Calculated properties

CuPdRbTe5 (P2_1/m, #11) (temperature: 300, bands: hse06, carriers: electrons, doping: 19) was studied in derived from HSE06 and from r2SCAN's bands fitted to HSE06's (with spin-orbit coupling), where its calculated electronic band gap Eg with SOC included equals 1.28 eV.
cubic LiSbZn (gap: HSE06, wavelength: 2000, thickness: 500) was studied in HSE06 (with r2SCAN's spin-orbit coupling added), where its calculated electronic band gap Eg with SOC included equals 0.96 eV and its calculated lowest direct gap minus fundamental gap (SOC included) equals 0.53 eV.
YHPo (P-6m2) (temperature: 300, bands: hse06, carriers: holes, doping: 19) was studied in derived from HSE06 and from r2SCAN's bands fitted to HSE06's (with spin-orbit coupling), where its calculated electronic band gap Eg with SOC included equals 1.49 eV.
Within HSE06 (with r2SCAN's spin-orbit coupling added), ordered K0.5Na0.5SbS2 (C2, #5) (gap: HSE06, wavelength: 589, thickness: 500) is found to have a calculated electronic band gap Eg with SOC included of 1.84 eV and a calculated lowest direct gap minus fundamental gap (SOC included) of 0.00 eV.
AgLuTe2 (P3m1, #156) (temperature: 300, bands: hse06, carriers: electrons, doping: 19) was studied in derived from HSE06 and from r2SCAN's bands fitted to HSE06's (with spin-orbit coupling), where its calculated electronic band gap Eg with SOC included equals 1.46 eV.
I-AuBr (I4_1/amd, #141) (temperature: 300, carriers: electrons, doping: 19) was studied in derived from HSE06 and from r2SCAN's bands with HSE06's correction to the gap (with spin-orbit coupling), where its calculated electronic band gap Eg with SOC included equals 2.29 eV.
ordered Ba0.5Sr0.5S (R-3m, #166) (temperature: 300, carriers: electrons, doping: 19) was studied in r2SCAN's bands with HSE06's correction to the gap (with spin-orbit coupling), where its calculated electronic band gap Eg with SOC included equals 3.18 eV.
Within derived from HSE06 and from r2SCAN's bands with HSE06's correction to the gap (with spin-orbit coupling), half-Heusler PtSbSc is found to have a calculated electronic band gap Eg with SOC included of 0.79 eV.